1. alpha-cristobalite SiO₂ (101) surface carrying 4.9 × 10¹⁴ single silanols/cm², band of the rock of CH3 bonded to Si (mixed with the antisymmetric Si-C stretch of CH3 bonded to Si; the 2nd highest in wavenumber of 3 such; 2 modes per cell) at the reacting site before the step O-SiMe3* + BCl3 → O-BCl2* + SiMe3Cl (earlier: SiMe3(NMe2) binds at O-H and loses NMe2 as HNMe2), 1.6 nm² cell: DFT-PBEsol (remark: not checked against measurements; rough, from few k-points) in-plane IR intensity per cell (x + y) 74 km/mol